DFT results

MgTaRu₂ (space group Fm3̄m) by TASK → DOS near EF (about ±0.4 eV) 0.649 states/eV per atom
Ti₃AlP (space group Cmcm) by DFT (PBEsol) → formation enthalpy -0.63 eV per atom
zirconium monosulfide (ZrS) (space group P4/nmm), point defect Hf(Zr), 1 out of 16 by r2SCAN+D3(BJ)-ATM → energy of substitution 0.51 eV
TaCoSi (space group F4̄3m) by r2SCAN meta-GGA → lattice constant a 5.592 Å